DFT results

formula, space group, method, energy of mixing from LaB2O4Cl and LaB2O4Br in the P-1 structure [meV/atom]
La2B4O8BrCl, "P1, no. 1", DFT-PBEsol, 1.468